* oxygen vacancy (V_O) in the vicinity of the GeO2/Ge(111) interface, within a-GeO2, 3.0 Å beyond interface 1, first shell of 2 Ge: HISS (remark: one site in one model; one charge is only metastable; the same calculation in HSE06 missed its lab check) transition level above valence band of Ge (+1/0) -1.83 eV